First-principles data

At the LC-ωPBE-D3(BJ)/SMD//B3LYP-D4 level, the reaction of the OH⁻ anion with ScF2(H2O)–OSc(OH)2(H2O) (model compound for Sc2O3) that cleaves the Sc–O linkage in water (3 further explicit waters, etchant at 1 mol/L, hydrolysis) (remark: this method missed its lab check; the metal has fewer neighbors than in many solids, so may react far more easily than its film; the metal may hold too few waters; ωB97M-V's barriers on metals are below measured ones; forms with a further bridge, which can be much lower, were left out) shows a Gibbs free energy barrier at 25 °C (largest rise from the reactants or any preceding minimum) of 51.6 kJ mol⁻¹ and a log10 of the pseudo-first-order Eyring rate constant per bond in s⁻¹ at 25 °C and 1 mol/L etchant of 3.8. According to ωB97M-V/SMD//B3LYP-D4, the aqueous oxidation of the Si-Si bond of Si(OH)F2-SiH3 (a cluster model of silicon) by peracetic acid (3 further explicit waters, etchant at 1 mol/L, multistep oxidation) (remark: this method missed its lab check) has a Gibbs free energy barrier at 25 °C (largest rise from the reactants or any preceding minimum) of 54.9 kJ mol⁻¹, a log10 of the pseudo-first-order Eyring rate constant per bond in s⁻¹ at 25 °C and 1 mol/L etchant of 3.2 and an Eyring log(k2/M⁻¹ s⁻¹) per bond at 25 °C and infinite dilution of 3.2. At the PBE0-D3(BJ)/SMD//B3LYP-D4 level, the aqueous cleavage of the Si-N bond of Si(NH2)3-NHSiH3 (a cluster model of silicon nitride) by NH2OH (by its O) (3 further explicit waters, etchant at 1 mol/L, associative path) (remark: this method missed its lab check; ωB97M-V's Si-N barriers are far below those from measured etch rates) shows a Gibbs free energy barrier at 25 °C (largest rise from the reactants or any preceding minimum) of 63.6 kJ mol⁻¹ and a log10 of the pseudo-first-order Eyring rate constant per bond in s⁻¹ at 25 °C and 1 mol/L etchant of 1.6. According to r²SCAN-D4/SMD//B3LYP-D4, the aqueous cleavage of the Si-N bond of Si(NHSiH3)2(OH)-NHSiH3 (a cluster model of silicon nitride) by water (helped by NH4⁺) (3 further explicit waters, etchant at 1 mol/L, an alternative to the lowest path found, associative path) (remark: this method missed its lab check; ωB97M-V's Si-N barriers are far below those from measured etch rates) has a Gibbs free energy barrier at 25 °C (largest rise from the reactants or any preceding minimum) of 94.6 kJ mol⁻¹. According to DLPNO-CCSD(T)/CBS//B3LYP-D4 plus ωB97M-V/SMD solvation, the aqueous cleavage of the B-O bond of B(OH)2-OPO(OH)2 (a cluster model of borophosphosilicate glass) by OH⁻ (3 further explicit waters, etchant at 1 mol/L, associative path) (remark: this method missed its lab check) has a Gibbs free energy barrier at 25 °C (largest rise from the reactants or any preceding minimum) of 26.6 kJ mol⁻¹ and a log10 of the pseudo-first-order Eyring rate constant per bond in s⁻¹ at 25 °C and 1 mol/L etchant of 8.1. At the ωB97M-V/C-PCM//B3LYP-D4 level, F⁻-mediated splitting of Si(OH)3-OSi(OSiH3)3 (SiO2 model cluster) at its Si–O bond under aqueous conditions (3 further explicit waters, etchant at 1 mol/L, associative path) (remark: this method missed its lab check) shows a Gibbs free energy barrier at 25 °C (largest rise from the reactants or any preceding minimum) of 40.4 kJ mol⁻¹ and a log10 of the pseudo-first-order Eyring rate constant per bond in s⁻¹ at 25 °C and 1 mol/L etchant of 5.7. At the r²SCAN-D4/SMD//B3LYP-D4 level, the aqueous cleavage of the Si-N bond of Si(NH2)F2-NH2 (a cluster model of silicon nitride) by water (3 further explicit waters, in pure water, associative path) (remark: this method missed its lab check; ωB97M-V's Si-N barriers are far below those from measured etch rates) shows a Gibbs free energy barrier at 25 °C (largest rise from the reactants or any preceding minimum) of 27.6 kJ mol⁻¹ and a lg(k/s⁻¹) per bond from Eyring theory in pure H2O at 25 °C of 8.0. At the PBE0-D3(BJ)/SMD//B3LYP-D4 level, water attack on cluster-modeled SiCN (Si(OH)3-NHSi(CH3)3) with Si-N bond rupture in aqueous solution (3 further explicit waters, in pure water, associative path) (remark: this method missed its lab check; ωB97M-V's Si-N barriers are far below those from measured etch rates) shows a Gibbs free energy barrier at 25 °C (largest rise from the reactants or any preceding minimum) of 77.2 kJ mol⁻¹ and a lg(k/s⁻¹) per bond from Eyring theory in pure H2O at 25 °C of -0.7. According to r²SCAN-D4/SMD//B3LYP-D4, the aqueous cleavage of the Hf-O bond of Hf(OH)3-OTi(OH)3 (a cluster model of doped or mixed HfO2) by F⁻ (3 further explicit waters, etchant at 1 mol/L, an alternative to the lowest path found, a path on which the metal first binds the new group) (remark: this method missed its lab check; the metal has fewer neighbors than in many solids, so may react far more easily than its film; the metal may hold too few waters; ωB97M-V's barriers on metals are below measured ones; forms with a further bridge, which can be much lower, were left out) has a Gibbs free energy barrier at 25 °C (largest rise from the reactants or any preceding minimum) of 59.8 kJ mol⁻¹. According to ωB97M-V/SMD//B3LYP-D4, H2SO4-mediated Si–O bond hydrolysis in Si(OH)3–OSiH3 (SiO2 cluster model) in water (3 further explicit waters, etchant at 1 mol/L, its parts already together, associative path) (remark: this method missed its lab check) has a Gibbs free energy barrier at 25 °C (largest rise from the reactants or any preceding minimum) of 72.7 kJ mol⁻¹ and a log10(k_Eyring/s⁻¹) per bond at 25 °C with 1 mol/L pre-associated etchant of 0.1. According to DLPNO-CCSD(T)/CBS//B3LYP-D4 plus ωB97M-V/SMD solvation, the reaction of the NH2O⁻ anion with Si(OH)F2–OSiH3 (model compound for SiO2) that cleaves the Si–O linkage in water (3 further explicit waters, etchant at 1 mol/L, associative path) (remark: this method missed its lab check) has a Gibbs free energy barrier at 25 °C (largest rise from the reactants or any preceding minimum) of 77.2 kJ mol⁻¹ and a log10 of the pseudo-first-order Eyring rate constant per bond in s⁻¹ at 25 °C and 1 mol/L etchant of -0.7. According to ωB97M-V/SMD//B3LYP-D4, the aqueous reaction SiF3-NHSiH3 + F⁻ (Si–N cleavage, SiN_x cluster model) (1 further explicit water, etchant at 1 mol/L, associative path) (remark: this method missed its lab check; another path, with a much lower barrier, may be taken instead; with so few waters the separated reactants lie too high, so the etchant seems too reactive; ωB97M-V's Si-N barriers are far below those from measured etch rates) has a Gibbs free energy barrier at 25 °C (largest rise from the reactants or any preceding minimum) of 70.5 kJ mol⁻¹ and a log10 of the pseudo-first-order Eyring rate constant per bond in s⁻¹ at 25 °C and 1 mol/L etchant of 0.4.